We ran r2SCAN on a (110)-oriented Ga2TeS2 surface in No. 9 and found that its specific surface energy is 0.30 J/m2.
When a (10-12)-oriented PdPrSb surface in No. 194 is calculated with r2SCAN, the specific surface energy is 0.90 J/m2.
When LaSrN2 in No. 12 is calculated with r2SCAN, the shear elastic modulus is 35 GPa and the E-modulus is 86 GPa.
We ran HSE06 on Ca5B3O9F in No. 8 and found that its theoretical direct gap Eg^dir is 6.04 eV.